Computed values

We ran r²SCAN on interstitial Ag (Ag$_{i}$) in beta-trisilicon tetranitride (ground-state configuration in each charge state) (remark: not checked against measurements) and found that its P$_{min}$ (q = -1, E$_F$ at VBM), lowest principal value of the elastic dipole tensor P$_{ij}$ (P > 0 for expansion) is 5.6 eV, its middle eigenvalue of the elastic dipole tensor, charge state -1, E$_F$ at the valence band maximum (positive for lattice expansion) is 7.6 eV and its maximum principal elastic dipole, charge -1, E$_F$ − E$_{VBM}$ = 0 (positive for expansion) is 12.7 eV.

We ran RPBE-D3//r2SCAN+rVV10 on CF$_4$ on hydroxylated bixbyite Y$_2$O$_3$(111) with 3.1 bridging OH per nm² (adsorbed without dissociation, 0.52/nm²) (remark: not checked against measurements) and found that its E$_{slab}$+ads − E$_{slab}$ − E$_{ads}$,free is -0.11 eV.

We ran RPBE//r2SCAN+rVV10 on the reaction O-H* + SiMe3(NMe2) → O-SiMe3* + HNMe2 (first ligand exchange) on hydroxylated cubic bixbyite In$_2$O$_3$(111) with 3.4 bridging OH groups per nm² (1.78 nm² simulation cell) (remark: not checked against measurements) and found that its binding energy before reaction (negative if bound) is 0.03 eV, its net reaction energy including product desorption, from separated reactants to separated products is 0.04 eV, its ΔE$_{rxn}$ from the separated reactants to the separated products, at the most favourable site found is -0.51 eV, its energy change from separated reactants to products still adsorbed on the surface is 0.19 eV and its desorption energy E$_{des}$ (gaseous product) is -0.16 eV.

When Ti-for-Co substitution at the Σ11 (113)[1$\bar{1}$0] symmetric tilt grain boundary in cubic fluorite-type CoSi$_2$ (1 solute atom per 0.94 nm²) is calculated with GGA-PBEsol (remark: not checked against measurements; the fracture surfaces are metastable), the solute-induced change in the work of separation per solute atom in the Rice-Wang model, lowest-energy site on either fracture surface (negative = embrittling) is -0.75 eV.

When the Ga–P bond-breaking reaction of the GaP model cluster Ga(OH)$_2$(H$_2$O)-PH$_2$ with AcOH in water (3 added explicit waters, c(etchant) = 1 mol/L, via initial addition of the new group to the metal) is calculated with ωB97M-V/SMD//B3LYP-D4 (remark: this method missed its lab check; includes the metal's uptake of water; the metal may hold too few waters), the electronic energy of the product complex relative to the isolated reactants is -71.9 kJ/mol.

When substitutional C on the Si site with added H near the SiO$_2$/4H-SiC{0001} interface (in the 4H-SiC, 0.8 Å away from interface 1 with SiO$_2$, Si face (0001)) is calculated with HSE (remark: one site in one model; the passivant doesn't stay bonded at the defect; not checked against measurements), the energy change on passivation with the atomic chemical potential set by H$_2$ molecules and the Fermi level at the center of the 4H-SiC bandgap (negative if energy is released) is -0.21 eV.

We ran transition-state theory on rev-vdW-DF2//r2SCAN+rVV10 on the reaction Hf(OtBu)4 → Hf(OtBu)3* + OtBu* (Hf(OtBu)4 = tetrakis(tert-butoxo)hafnium) at a full inhibitor layer of pyridine (bound by pyridine → pyridine*; 2.5 per nm²), less one molecule per cell, on Ru(0001) (clean surface) (cell footprint 1.57 nm², gas pressure set to 10 Pa) (remark: not checked against measurements; from a constrained structure, not a true saddle; the product can fall back, so it assumes a further step that takes 1 s; with estimated vibrations) and found that its log10 of the net rate per site in s⁻¹ at 150 °C, ignoring competing reactions is -9.6, its log10 of the net rate per site in s⁻¹ at 250 °C, ignoring competing reactions is -11.1 and its log10 of the net rate per site in s⁻¹ at 350 °C, ignoring competing reactions is -12.2.

When an O atom (neighbours Ga at 1.81 Å (which has 4 O), Zn at 1.92 Å (4 O), Zn at 1.95 Å (4 O)) in amorphous In-Ga-Zn oxide (In:Ga:Zn = 1:1:4) (defect-free, quenched sample 4, 1 eV broadening, energy scale calibrated to ZnO's measured peak) is calculated with r2SCAN with a full core hole (remark: not checked against measurements; a learned potential made the glass), the oxygen K-edge photoabsorption cross section at peak 1 of 3 is 1.17 Mb, the O K-edge XANES peak height (absolute cross section, 2nd of 3 peaks) is 0.57 Mb and the O K-edge absorption cross section at the 3rd of 3 peaks is 0.40 Mb.

We ran HSE06 on r2SCAN geometries on a Zn atom (bonded to 4 O; to 5 O without the defect; 2.52 Å from the defect) at an O vacancy (charge 0; the missing O was bonded to 1 In, 1 Ga and 2 Zn; nearest metals Ga at 1.6 Å, Zn at 1.9 Å, Zn at 2.5 Å, In at 2.5 Å and Ga at 3.5 Å) in amorphous InGaZnO4 (cooled at 3 K/ps) (remark: such values missed their lab check; a learned potential made the glass) and found that its nuclear quadrupole coupling constant C_Q of ⁶⁷Zn is -31.9 MHz.

We ran r2SCAN ΔSCF on the O atom (of those within 4 Å) whose 1s level changes most at interstitial H (charge -1) in non-crystalline In–Ga–Zn oxide with [In]:[Ga]:[Zn] = 3:1:1 (remark: not checked against measurements; a learned potential made the glass; without the cell's charged background, about 0.2 eV higher per unit of positive charge; most sites include a lasting rearrangement of the glass; most sites probably have a lower form) and found that its O 1s XPS binding-energy shift from the element's mean in the defect-free film (16-site average) is -0.37 eV, its O 1s core-level shift (CLS) from the mean O 1s BE of the defect-free film, minimum across 16 sites is -0.90 eV and its O 1s core-level shift (CLS) from the mean O 1s BE of the defect-free film, maximum across 16 sites is 0.71 eV.

When breakdown of HCOOH* into HCO* and OH* on an Rh(111) surface carrying a preadsorbed Cl layer of 6.0 atoms per nm² (periodic surface cell of 1.01 square nanometres) is calculated with harmonic transition-state theory on rev-vdW-DF2 (remark: this method missed its lab check on clean surfaces' barriers; the barrier may be too high, as the path starts above the reactants' lowest state), the decadic logarithm of the forward rate coefficient in s⁻¹ at 200 °C is 0.7, the decadic logarithm of the forward rate coefficient in s⁻¹ at 300 °C is 2.7, the decadic logarithm of the forward rate coefficient in s⁻¹ at 400 °C is 4.1, the common logarithm of the rate constant of the back reaction in s⁻¹ per site, at 300 °C and unit coverages is 7.8 and the log10 γ (reaction probability per gas-phase collision with the surface, no blocking by the layer, 300 °C) is -8.4.

We ran GGA-PBEsol on polar o-ZrO$_2$ co-doped on the cation sublattice with Sc (6.25%) and V (6.25%) (σ = 0, Zr$_{28}$Sc$_2$V$_2$O$_{64}$ SQS (one configuration), monodomain, direction 1 = longest axis, direction 3 = +P defined from the fluorite structure) (remark: not checked against measurements) and found that its piezoelectric modulus d$_{33}$ is -3.2 pm/V, its piezoelectric modulus d$_{31}$ is -10.5 pm/V, its piezoelectric modulus d$_{32}$ is -4.7 pm/V, its piezoelectric modulus d$_{15}$ is -13.0 pm/V, its piezoelectric modulus d$_{24}$ is 11.1 pm/V and its effective thin-film piezoelectric constant d33,f, clamped in plane, along c is -6.95 pm/V.

We ran binary-encounter-Bethe (BEB) theory on Hartree-Fock orbitals with an ωB97M-V threshold on gaseous MoO(OMe)2 (name: dimethoxooxomolybdenum) (remark: not checked against measurements; Hartree-Fock's electronic state may differ from DFT's; a ground state's spin is unsure) and found that its peak electron-impact TICS is 14.3 Å² and its E(σ$_{max}$) for electron-impact ionization is 86 eV.

We ran r2SCAN+rVV10 + harmonic transition-state theory on rescaled r2SCAN geometries and vibrations on S migration by the interstitial mechanism in CuAl2 in I4/mcm (in the fastest direction, along [001], under 1 bar of S2, as if the solution stayed dilute and no compound formed) (remark: not checked against measurements; beyond the dilute limit, so only a formal value) and found that its common logarithm of the permeability coefficient in atoms per metre per second at 100 °C is 4.7.

When yttrium monosilicide (YSi) in Cmcm is calculated with r²SCAN (remark: not checked against measurements; uses lower magnetic states in which it wasn't relaxed), the E$_f$(Schottky) per formula unit, defects at infinite separation is 4.16 eV, the exchange antisite (A$_B$ + B$_A$) formation energy, defects far apart is 7.46 eV, the Y Frenkel defect formation energy per pair, non-interacting limit is 8.64 eV and the Si Frenkel defect formation energy per pair, non-interacting limit is 5.26 eV.

We ran harmonic transition-state theory on rev-vdW-DF2 on decomposition of adsorbed Ir(CH$_2$CHCH$_2$)$_2$(CH$_2$CHCH) to adsorbed Ir(CH$_2$CHCH$_2$)$_2$ and adsorbed CH$_2$CHCH on Al/Ir-terminated IrAl(110) (remark: this method missed its lab check on barriers) and found that its decadic logarithm of the forward rate coefficient in s⁻¹ at 200 °C is 7.3, its decadic logarithm of the forward rate coefficient in s⁻¹ at 300 °C is 8.4 and its decadic logarithm of the forward rate coefficient in s⁻¹ at 400 °C is 9.1.

When an O atom (in Cl4HOSi2; bonded to H and Si; accepting an H bond from O, donating an H bond to O) of the adsorbed product of the step O-Si(SiCl3)Cl2* + H2O → O-Si(SiCl3)Cl(OH)* + HCl (earlier: Si2Cl6 binds at O-H and loses Cl as HCl; SiCl3 = trichlorosilyl) on silanol-terminated SiO$_2$ (α-cristobalite, (101) face) with 4.9 single ≡Si–OH sites per nm² (coverage 0.61 × 10¹⁴ cm⁻²) is calculated with r2SCAN ΔSCF on r2SCAN+rVV10 geometries (remark: not checked against measurements; the product may have lower forms), the O 1s binding energy shift relative to O bonded to 2 H in gas-phase H$_2$O is -1.42 eV, the O 1s CLS in the initial-state approximation, relative to O bonded to 2 H in an isolated H$_2$O molecule is 1.00 eV and the O 1s final-state shift (screening part only) vs. O bonded to 2 H in H$_2$O(g) is -2.42 eV.

When V_O near the Al$_2$O$_3$/Al$_{0.25}$Ga$_{0.75}$N(0001) interface (depth 1.1 Å in the amorphous Al$_2$O$_3$ from interface 1 (Ga-polar (0001) Al$_{0.25}$Ga$_{0.75}$N/a-Al$_2$O$_3$), site with 2 Al and 1 Ga neighbours) is calculated with HSE (remark: one site in one model; a lower structure may be missing; this method missed its lab check; includes rebonding), the configuration coordinate displacement ΔQ for the +2/0 transition is 8.7 amu^½ Å.

We ran HSE on a Si dangling bond (backed by three N) with P in place of the Si near the interface of Si3N4 on the polar faces of GaN (interface 2 between GaN (N face, (000$\bar{1}$)) and amorphous Si$_3$N$_4$, 1.0 Å into the Si$_3$N$_4$) (remark: one site in one model; a nearby site is lower; a lower state of another sort isn't counted; this method missed its lab check) and found that its ε(+2/0) − E$_{VBM}$, GaN is 1.41 eV.

We ran rev-vdW-DF2 on an adlayer of MoCp on Mo(110) (1.75 nm² cell) and found that its Φ at 3.4 adsorbates per nm² is 3.53 eV, its Bader net charge per adsorbed species (mean) at 3.4/nm² is -0.50 e, its Φ at 4.0 adsorbates per nm² is 3.58 eV and its Bader net charge per adsorbed species (mean) at 4.0/nm² is -0.44 e.

We ran GGA-PBEsol on Gd-substituted wurtzite Al$_{0.83}$Sc$_{0.17}$N (12.5% cation-site substitution) (zero stress, one Al$_{34}$Sc$_8$Gd$_6$N$_{48}$ special quasirandom structure (SQS)) (remark: the same calculation in r2SCAN+rVV10 missed its lab check) and found that its kt² is 16.7 %.

We ran HSE06 on r2SCAN+rVV10 geometries on antipolar Pbca-Hf$_{0.5}$Zr$_{0.5}$O$_2$ with 12.5% of the host cations replaced by yttrium and 3.12% of the oxygen sites left vacant to compensate (zero stress, one Hf$_{14}$Zr$_{14}$Y$_4$O$_{62}$ special quasirandom structure (SQS)) (remark: not checked against measurements) and found that its calculated band gap (counting any defect levels) is 5.3 eV.

We ran PBE0-D3(BJ)//ωB97X-D3(BJ) on dissociative ionization of gaseous ScCl$_3$(NH$_3$) by electron impact to give ScCl$_3$ + NH$_3$⁺ + 2 e⁻ (remark: not checked against measurements) and found that its thermodynamic threshold energy at 0 K is 11.57 eV.

When wurtzite GaN with substitutional Zn on 18.8% of cations, charge-compensated by N vacancies on 6.25% of the N sublattice (zero stress, one Ga$_{39}$Zn$_9$N$_{45}$ special quasirandom structure (SQS)) is calculated with r²SCAN (remark: the same calculation in r2SCAN+rVV10 missed its lab check), the ε∞ (E ⊥ c) is 5.82 and the ε∞ (E ∥ c) is 6.01.

When gaseous GaF(OH) (name: fluoro(hydroxo)gallium) is calculated with ωB97X-D3(BJ), the gallium–fluorine distance is 1.763 angstrom, the gallium–oxygen distance is 1.796 angstrom and the bond angle ∠(F–Ga–O) is 115 deg.

When tetragonal (P42/nmc) ZrO2 with Ce on 6.25% of the cation sites (clamped to the polar phase's (111) plane at -3% biaxial strain, in its own lowest orientation, one quasi-random Zr30Ce2O64 cell) is calculated with r2SCAN+rVV10 (remark: not checked against measurements; the tetragonal cell is distorted, and is tetragonal only on average), the direction-averaged optical permittivity is 5.05.

When the reaction HfCp(NMe2)3 → C11H22HfN3* + H* (by C-H scission; HfCp(NMe2)3 = (cyclopentadienyl)tris(dimethylamido)hafnium) at a full inhibitor layer of butanal (bound by butanal → C4H7O* + ½ H2; 4.0 per nm²) on W(110) (clean surface) (cell footprint 1.48 nm², gas pressure set to 10 Pa) is calculated with transition-state theory on rev-vdW-DF2//r2SCAN+rVV10 (remark: not checked against measurements; with estimated vibrations), the Arrhenius activation energy at 250 °C, relative to the adsorbed state is 1.90 eV, the log10 k$_{fwd}$ (k$_{fwd}$ in s⁻¹, adsorbed reactant) at 250 °C is -10.1 and the log10 of the reaction probability at 250 °C is -25.0.

When gaseous PbI2 (name: lead diiodide) is calculated with ωB97X-D3(BJ), the vibrational wavenumber in the harmonic approximation (mode 1 out of 3, lowest first) is 52 cm-1, the vibrational wavenumber in the harmonic approximation (mode 2 out of 3, lowest first) is 183 cm-1 and the vibrational wavenumber in the harmonic approximation (mode 3 out of 3, lowest first) is 189 cm-1.

We ran ωB97M-V/SMD//B3LYP-D4 on the aqueous cleavage of the Sn-O bond of Sn(OH)3-OGa(OH)2(H2O) (a cluster model of an oxide of In, Ga, Zn or Sn, such as IGZO or ITO) by OH⁻ (3 further explicit waters, etchant at 1 mol/L, hydrolysis) (remark: this method missed its lab check; includes the metal's uptake of water; the metal may hold too few waters; forms with a further bridge, which can be much lower, were left out) and found that its Gibbs free energy of association of the separated reactants into the reactant complex at 25 °C is -119.3 kJ/mol, its free energy change from the separate reactants to the Sn-O bond-breaking transition state at 25 °C is -73.3 kJ/mol and its Gibbs free energy of the product complex relative to the separated reactants at 25 °C is -103.3 kJ/mol.

We ran r2SCAN+rVV10 on a 2-atom Mo cluster on the bare TiC(100) surface (lowest total energy among the structures sampled, no cluster-surface reaction) (remark: this method missed its lab check) and found that its average adatom–adatom binding energy per atom of the cluster, isolated-adatom reference (positive = attractive) is 0.38 eV, its detachment energy of one atom to an isolated adatom is 0.76 eV, its formation energy per atom with respect to bulk metal is 2.31 eV and its cohesive energy per atom of the adsorbed cluster, including its bonding to the surface, vs. free atoms (positive = bound) is 3.68 eV.

When the gas-phase dissociative ionization e⁻ + Nb(O)Me → NbMe⁺ + O + 2 e⁻ is calculated with r2SCAN-D4//ωB97X-D3(BJ) (remark: not checked against measurements), the thermodynamic threshold energy at 0 K is 14.41 eV.

When the reaction La(NMe2)2* + F* + Ga(NMe2)3(g) → La(NMe2)3* + GaF(NMe2)2(g) at a top La atom (originally bonded to 9 F) on (0001) surface of LaF$_3$ (in-plane supercell area: 1.33 nm2) is calculated with ωB97M-V//r2SCAN+rVV10 (remark: not checked against measurements; a state may be metastable), the reaction energy for uptake of the ligand is 1.47 eV.